First-principles data

GGA-PBEsol run on YGaO2Se (space group P4mm) finished: electron effective mass = 0.20 m0
LMBJ run on LaGaTeSe (space group Pmc2_1) finished: electron effective mass = 0.66 m0
mTASK run on ZnGePSb (space group Cc) (remark: doubtful) finished: electron effective mass = 0.19 m0
r²SCAN run on Ga2Al2PSbAs2 (space group Fmm2) finished: electron effective mass = 0.15 m0